Relaxed structures from a DFT study of the aqueous oxidation of the Si-H bond of SiH-H on an edge of a ten-atom cage cut from silicon and capped with H, as on a (100) face (a cluster model of silicon) by peracetic acid with HF; 3 further explicit waters, its parts already together, one-step oxidation

They can include metastable forms and fragments. Learned potentials proposed many of the starting structures.

The reactants' complex (2 C, 1 F, 27 H, 6 O and 10 Si atoms, singlet), relaxed in B3LYP-D4 in a continuum of water:
46
pbc="F F F"
Si -1.721 3.772 2.453
Si -2.818 1.708 2.675
Si -1.47 0.268 3.947
Si 0.583 -0.065 2.858
Si 1.668 2.002 2.618
Si 0.332 3.463 1.357
Si -0.08 2.547 -0.764
Si -1.118 0.453 -0.547
Si -3.171 0.773 0.55
Si 0.161 -1.02 0.756
H 1.439 -1.371 0.087
O 2.927 -2.635 -2.92
O 3.501 -1.76 -1.946
C 3.038 -0.495 -2.027
C 3.742 0.391 -1.046
O 2.174 -0.141 -2.805
F 1.337 -4.1 -1.625
O -0.675 -3.497 -2.703
O 0.046 -1.397 -4.074
O -2.727 -3.02 -1.104
H -2.57 4.716 1.673
H -1.495 4.368 3.799
H -4.128 1.906 3.361
H -1.241 0.854 5.297
H -2.159 -1.041 4.129
H 1.433 -0.989 3.664
H 2.987 1.814 1.954
H 1.916 2.59 3.964
H 1.025 4.777 1.211
H 1.19 2.436 -1.528
H -0.987 3.456 -1.522
H -1.366 -0.128 -1.895
H -3.88 -0.53 0.693
H -4.039 1.677 -0.255
H -0.608 -2.283 0.948
H 2.315 -3.22 -2.354
H 4.443 -0.167 -0.414
H 4.281 1.167 -1.61
H 2.985 0.888 -0.423
H 0.254 -3.795 -2.152
H -0.454 -2.654 -3.221
H -1.427 -3.299 -2.067
H 0.844 -1.021 -3.637
H -0.617 -0.691 -4.032
H -3.381 -3.735 -1.159
H -2.488 -2.973 -0.164

The products' complex (2 C, 1 F, 27 H, 6 O and 10 Si atoms, singlet), relaxed in B3LYP-D4 in a continuum of water:
46
pbc="F F F"
Si -2.184 1.46 -3.822
Si -0.342 2.905 -3.624
Si 1.653 1.667 -3.616
Si 1.634 0.126 -1.843
Si -0.201 -1.3 -2.186
Si -2.195 -0.07 -2.039
Si -2.391 1.168 -0.054
Si -0.529 2.575 0.197
Si -0.5 4.085 -1.602
Si 1.443 1.298 0.187
H 0.783 -0.464 1.528
O 1.478 0.253 1.494
O -0.288 -1.71 1.565
C -1.235 -1.896 2.339
C -2.376 -2.802 1.997
O -1.331 -1.291 3.497
F 2.71 -1.782 4.543
O 0.727 0.132 4.183
O 1.758 -3.49 0.886
O 3.282 -1.679 2.217
H -3.442 2.259 -3.821
H -2.109 0.728 -5.117
H -0.329 3.866 -4.765
H 1.801 0.936 -4.905
H 2.813 2.593 -3.481
H 2.9 -0.666 -1.85
H -0.191 -2.441 -1.236
H -0.111 -1.861 -3.564
H -3.365 -0.985 -2.181
H -3.622 2.003 -0.15
H -2.546 0.283 1.129
H -0.633 3.323 1.485
H 0.655 5.016 -1.468
H -1.747 4.9 -1.585
H 2.626 2.179 0.371
H 2.799 -0.872 1.915
H -3.162 -2.182 1.534
H -2.797 -3.273 2.895
H -2.055 -3.556 1.268
H -0.513 -0.713 3.718
H 1.07 0.467 3.328
H 1.404 -0.522 4.46
H 0.931 -2.971 0.978
H 1.93 -3.515 -0.068
H 2.822 -2.412 1.727
H 2.973 -1.77 3.534

The reactants' complex (2 C, 1 F, 27 H, 6 O and 10 Si atoms, singlet), relaxed in B3LYP-D4 in a continuum of water:
46
pbc="F F F"
Si -0.886 4.511 -2.337
Si 1.208 3.451 -2.31
Si 2.29 3.946 -0.287
Si 1.002 3.172 1.517
Si -1.091 4.234 1.482
Si -2.19 3.758 -0.536
Si -2.475 1.436 -0.72
Si -0.391 0.359 -0.691
Si 0.912 1.128 -2.484
Si 0.722 0.85 1.314
H -0.062 0.336 2.472
O 0.751 -2.782 1.547
O 1.824 -2.763 0.604
C 1.472 -3.202 -0.625
C 2.594 -2.997 -1.594
O 0.382 -3.67 -0.886
F -1.795 -5.766 1.812
O -2.474 -1.744 2.112
O 0.762 -5.215 2.534
O -2.019 -3.827 0.452
H -0.703 5.987 -2.244
H -1.585 4.219 -3.62
H 2.032 3.942 -3.453
H 3.632 3.3 -0.261
H 2.492 5.418 -0.171
H 1.7 3.484 2.799
H -1.918 3.761 2.628
H -0.913 5.706 1.626
H -3.52 4.434 -0.559
H -3.192 1.111 -1.985
H -3.305 0.935 0.413
H -0.604 -1.107 -0.817
H 0.247 0.799 -3.775
H 2.238 0.45 -2.469
H 2.057 0.193 1.332
H -2.923 -0.99 1.697
H 2.394 -2.056 -2.133
H 2.6 -3.821 -2.318
H 3.563 -2.912 -1.086
H -0.137 -5.541 2.3
H -2.175 -3.036 1.035
H -1.639 -1.376 2.445
H 0.797 -3.722 1.924
H 1.376 -5.804 2.069
H -1.134 -3.689 0.037
H -1.916 -4.902 1.211
